Simulation summary

We ran r²SCAN + Boltzmann transport with a constant mean free path on inverse perovskite Ba<sub>3</sub>PbO (DFT-r2SCAN optimised crystal structure) (remark: not checked against measurements; without dispersion, so weakly bound layers or chains may lie too far apart; its Fermi surface is small, so slight doping could change this greatly; it has a gap, or nearly one, in some functional, so may be no metal) and found that its Δρ<sub>⊥</sub>/ρ<sub>0</sub> (orbital, averaged over three axes, Bλ = 100 T·nm) is 19 %, its Δρ<sub>⊥</sub>/ρ<sub>0</sub> (orbital, averaged over three axes, Bλ = 1000 T·nm) is 470 %, its orbital Δρ/ρ (B ∥ I, three-axis average, Bℓ = 100 T nm) is 3.3 % and its orbital Δρ/ρ (B ∥ I, three-axis average, Bℓ = 1000 T nm) is 15 %.
When the reaction Ni* + 2 F* + 2 Hacac(g) → Ni vacancy + Ni(acac)2(g) + 2 HF(g) at a top Ni atom (originally bonded to 5 F) on NiF<sub>2</sub>(110) surface (surface unit cell of 1.20 nm²) is calculated with rev-vdW-DF2//r²SCAN+rVV10 (remark: r2SCAN+rVV10 missed its lab check on which materials etch; another spin state is close in energy), the overall energy of reaction per atom etched is 2.07 eV.
When the dissociation of adsorbed NO into adsorbed N and O on Al/Sc-terminated Al<sub>3</sub>Sc(111) is calculated with harmonic transition-state theory on RPBE//rev-vdW-DF2, the log₁₀ of the forward rate constant k<sub>f</sub> (s⁻¹) at 200 °C is 9.7, the log₁₀ of the forward rate constant k<sub>f</sub> (s⁻¹) at 300 °C is 10.4, the log₁₀ of the forward rate constant k<sub>f</sub> (s⁻¹) at 400 °C is 10.8 and the log10 of the backward rate constant in site⁻¹ s⁻¹ at 300 °C and unit coverages is -18.4.
We ran r²SCAN+rVV10 on a free-standing (111) slab of monoclinic (P21/c) Hf<sub>0.5</sub>Zr<sub>0.5</sub>O<sub>2</sub> with 5 cation layers (layer-by-layer Hf/Zr alternation, 1 O per surface exchanged for Cl (2 Cl per O) in a 49 Å² cell) (remark: not checked against measurements; the k-mesh can miss a band edge) and found that its ionisation energy (mean of both faces) is 7.63 eV, its mean of the top- and bottom-surface EAs is 3.90 eV and its computed energy band gap (counting any surface states) is 3.73 eV.